First-principles data

formula & theory & remark & static permittivity of the film along the normal \\
\hline
P4/nmm LaOF(001) on Fm-3m Al(100) & r2SCAN+rVV10 & this method missed its lab check & 10.7 \\